r2SCAN + a Boltzmann-Landauer line model run on polycrystalline fcc Ir interconnect line with no liner, trench twice as deep as wide, 295 K, diffuse walls, grains as long as the conductor is wide (remark: not checked against measurements; some of the line model's inputs missed their lab checks; the comparison may favor copper; the functionals differ widely on the bulk resistivity) finished: ratio of its resistance to that of a Cu line with a 2 nm liner (10 nm wide trench) = 0.620, ratio of its resistance to that of a Cu line with a 2 nm liner (20 nm wide trench) = 1.21, ratio of its resistance to that of a Cu line with a 2 nm liner (50 nm wide trench) = 1.88